Cd₄SSeTe₂ (Pm, #6), at 0.5 GPa; PBE+D3 (remark: doubtful); directionally averaged hole effective mass (harmonic mean) 0.136 m_0
strontium aluminum tantalate (Sr₂AlTaO₆) (P4/mmm, #123), -2% biaxial strain in the (001) plane; PBEsol (remark: doubtful); directionally averaged hole effective mass (harmonic mean) 1.186 m_0
33R-carborundum, -1.5% uniaxial strain along [11-20]; GFN1-xTB (tight binding); directionally averaged hole effective mass (harmonic mean) 1.092 m_0; vs measured: unstrained SiC (α, P63mc): hole mass 1 m_e (weighted average)
Pb3ZrTi2O9 (Pmm2), +1% biaxial strain in the (001) plane; GLLB-SC (remark: doubtful); directionally averaged hole effective mass (harmonic mean) 0.637 m_0
ordered Mo₀.₂₅W₀.₇₅Te₂ (Imm2, #44), -2.25% uniaxial strain along [001], other dimensions held; rev-vdW-DF2; directionally averaged hole effective mass (harmonic mean) 0.541 m_0; strain energy per atom 5.701 meV/atom; uniaxial stress (tension positive) -3.214 GPa
rocksalt rubidium bromide (Fm3̄m, #225), -2% uniaxial strain along [001]; r2SCAN+D3(BJ); directionally averaged hole effective mass (harmonic mean) 1.425 m_0; strain energy per atom 2.204 meV/atom; uniaxial stress (tension positive) -0.882 GPa
Na2ThN2 (P-3), at 6 GPa; PBEsol; directionally averaged hole effective mass (harmonic mean) 1.031 m_0
Hf₄Zr₂SiGeO₁₆ (P4̄m2, #115); PBEsol; directionally averaged hole effective mass (harmonic mean) 2.909 m_0
Lu₃CuS₃Te₂ (P6̄2m, #189), +1.5% biaxial strain in the (10-10) plane; PBE (remark: doubtful); directionally averaged hole effective mass (harmonic mean) 1.379 m_0
InGa₂AlAs₄ (R3m, #160), -3% uniaxial strain along [0001], other dimensions held; PBE (remark: doubtful: the gap is so narrow that the bands may be inverted); directionally averaged hole effective mass (harmonic mean) 0.125 m_0
In2GaAlS6 (P-6m2), at 2 GPa; PBEsol; directionally averaged hole effective mass (harmonic mean) 0.784 m_0
SnZrSe₄ (I4̄, #82), +2% biaxial strain in the (001) plane; r2SCAN; directionally averaged hole effective mass (harmonic mean) 0.919 m_0; strain energy per atom 0.514 meV/atom; half-trace of the in-plane stress tensor (compression negative) 0.139 GPa
scandium orthoaluminate (ScAlO₃) (Cm, #8), -1.6% uniaxial strain along [100]; LDA (remark: doubtful: the differences between the cells may be largely numerical noise or rounding); directionally averaged hole effective mass (harmonic mean) 1.673 m_0
ordered Mg₀.₂Zn₀.₈O (P3m1, #156), +3% uniaxial strain along [1-100]; PBE; directionally averaged hole effective mass (harmonic mean) 0.706 m_0
Li₂TaAsO₆ (R3̄, #148); PBE; directionally averaged hole effective mass (harmonic mean) 2.553 m_0; shear modulus (VRH average) 112.4 GPa; modulus of elasticity (Hill average) 273.6 GPa; C11 297.5 GPa; C12 53.46 GPa
SnGeSe2, sheet, +4.8% biaxial strain in its plane; PBEsol; directionally averaged hole effective mass (harmonic mean) 0.577 m_0